With HSEsol, we obtain for monoclinic Mn2Ni4Zn3 [C2/m] a DOS near E_F (about ±0.2 eV) of 0.304 states/eV per atom, a degree of spin polarisation around E_F of -24.49 % and a maximum spin magnetic moment on a single atom of 3.966 Bohr magnetons. With LDA (VWN), we obtain for the (110) cubic TaWCr2 surface [Fm-3m] (slab thickness = 8.6 Å) a DOS near E_F (about ±0.2 eV) of 1.004 states/eV per atom. Calculations on the (11-20) surface of Pt2NiGe4 [R-3m] (7.8 Å film) with hybrid DFT (HSE06) yield a DOS near E_F (about ±0.2 eV) of 0.338 states/eV per atom. With r²SCAN+SOC, we obtain for monoclinic Pt2Pd4In [C2/m] a DOS near E_F (about ±0.2 eV) of 0.827 states/eV per atom. With WC, we obtain for the (110) tetragonal AgCu2Zn3 surface [P4/mmm] (slab thickness = 8.0 Å) (remark: doubtful) a DOS near E_F (about ±0.2 eV) of 0.396 states/eV per atom. With DFT (r2SCAN), we obtain for a (100) film of Ca2Au2Zn (about 11 Å thick (on the ordered crystal's own axes), with Ba for the outermost Ca) (remark: doubtful) a DOS near E_F (about ±0.2 eV) of 0.571 states/eV per atom. Calculations on the (110) orthorhombic MgCoAs surface [Pnma] (slab thickness = 6.7 Å) with r²SCAN+rVV10 (remark: doubtful) yield a DOS near E_F (about ±0.2 eV) of 0.290 states/eV per atom, a degree of spin polarisation around E_F of 56.92 % and a maximum spin magnetic moment on a single atom of 1.619 Bohr magnetons. With DFT (LDA), we obtain for the (001) orthorhombic InNiO3 surface [Pnma] (slab thickness = 10.2 Å) a DOS near E_F (about ±0.2 eV) of 0.405 states/eV per atom, a degree of spin polarisation around E_F of -14.79 % and a maximum spin magnetic moment on a single atom of 0.563 Bohr magnetons. With mBEEF, we obtain for the (110) surface of Y3ScAg2 [P4/mmm] (7.5 Å film) a DOS near E_F (about ±0.2 eV) of 1.200 states/eV per atom. Calculations on the (10-10) trigonal Y2Cu6Al surface [P-3m1] (slab thickness = 13.9 Å) with r²SCAN+SOC (remark: doubtful) yield a DOS near E_F (about ±0.2 eV) of 0.562 states/eV per atom. With DFT (PBEsol), we obtain for the (100) surface of Cu8Al3 [C2/m] (11.9 Å film) a DOS near E_F (about ±0.2 eV) of 0.375 states/eV per atom. Calculations on Y2AuSi2 [P4/mbm] with r²SCAN+rVV10 yield a DOS near E_F (about ±0.2 eV) of 0.508 states/eV per atom. Calculations on LaIr2GaGe [P4/nmm] with hybrid DFT (HSE06) yield a DOS near E_F (about ±0.2 eV) of 0.475 states/eV per atom. Calculations on the (10-10) surface of HfZr2C3 [P-3m1] (14.2 Å film) with hybrid DFT (HSE06) yield a DOS near E_F (about ±0.2 eV) of 0.271 states/eV per atom. With hybrid DFT (HSE06), we obtain for VGaO2 [R-3m] a DOS near E_F (about ±0.2 eV) of 0.402 states/eV per atom and an average band velocity magnitude at E_F of 4.376 10⁵ m/s. Calculations on the (110) tetragonal Nb3Cu2 surface [I4/mmm] (slab thickness = 6.9 Å) with DFT (PBEsol) yield a DOS near E_F (about ±0.2 eV) of 0.873 states/eV per atom. Calculations on the (100) monoclinic Au3Ag2In2 surface [C2/m] (slab thickness = 5.9 Å) with DFT (PBEsol) yield a DOS near E_F (about ±0.2 eV) of 0.492 states/eV per atom. Calculations on a slab cut parallel to the (010) plane of La2AgSi (~9 Å thick, indexed on the ordered crystal's axes) with vdW-DF3-opt1 yield a DOS near E_F (about ±0.2 eV) of 0.965 states/eV per atom. With DFT (PBEsol), we obtain for a slab cut parallel to the (010) plane of Y3Si (approximately 14 Å thick, with Lu on the outermost Y sites) a DOS near E_F (about ±0.2 eV) of 1.176 states/eV per atom. With DFT (LDA), we obtain for the (100) monoclinic Co3Ni8 surface [C2/m] (slab thickness = 11.3 Å) a DOS near E_F (about ±0.2 eV) of 1.373 states/eV per atom, a degree of spin polarisation around E_F of -70.70 % and a maximum spin magnetic moment on a single atom of 1.774 Bohr magnetons. With vdW-DF2, we obtain for CaPtGe [P-62m] a DOS near E_F (about ±0.2 eV) of 0.439 states/eV per atom. Calculations on hexagonal Na2AgAuTe2 [P-6m2] with DFT (PBEsol) yield a DOS near E_F (about ±0.2 eV) of 0.028 states/eV per atom, a G_Hill of 12.69 GPa, an E_Hill of 33.84 GPa, a single-crystal elastic constant C11 of 98.74 GPa, a single-crystal elastic constant C12 of 66.38 GPa and a single-crystal elastic constant C13 of 13.83 GPa. Calculations on the (110) tetragonal GaSn2Bi surface [I-42d] (slab thickness = 4.5 Å) with DFT (PBEsol) yield a DOS near E_F (about ±0.2 eV) of 0.389 states/eV per atom. With HSE12s, we obtain for tetragonal TaW2Mo [P4mm] a DOS near E_F (about ±0.2 eV) of 0.334 states/eV per atom and an average band velocity magnitude at E_F of 8.132 10⁵ m/s. Calculations on a (010) film of Pt5In (about 8 Å thick ({110} on the underlying cubic axes), with Pd for the outermost Pt) with DFT (r2SCAN) yield a DOS near E_F (about ±0.2 eV) of 1.144 states/eV per atom. With DFT (PBEsol), we obtain for the (100) surface of Zr3SnN [Cmcm] (5.1 Å film) a DOS near E_F (about ±0.2 eV) of 0.873 states/eV per atom. With v2-sregTM, we obtain for a slab cut parallel to the (100) plane of MgHfZn (with a thickness of about 8 Å) a DOS near E_F (about ±0.2 eV) of 0.702 states/eV per atom. With DFT (PBEsol), we obtain for the (110) monoclinic Zr8N2O3 surface [C2/m] (slab thickness = 11.0 Å) a DOS near E_F (about ±0.2 eV) of 0.776 states/eV per atom. Calculations on a slab cut parallel to the (100) plane of rhodium monoarsenide (approximately 11 Å thick, with P on the outermost As sites) with DFT (LDA) yield a DOS near E_F (about ±0.2 eV) of 0.587 states/eV per atom. Calculations on the (100) tetragonal Ba2TaS2Se2 surface [I4/mmm] (slab thickness = 4.8 Å) with HSEsol yield a DOS near E_F (about ±0.2 eV) of 0.458 states/eV per atom. Calculations on the (11-20) hexagonal V4SnC2Se surface [P-6m2] (slab thickness = 7.7 Å) with rev-vdW-DF2 yield a DOS near E_F (about ±0.2 eV) of 0.814 states/eV per atom. With DFT (PBEsol), we obtain for a slab cut parallel to the (11-20) plane of HfTiNi2 (~8 Å thick, indexed on the ordered crystal's axes) a DOS near E_F (about ±0.2 eV) of 0.979 states/eV per atom.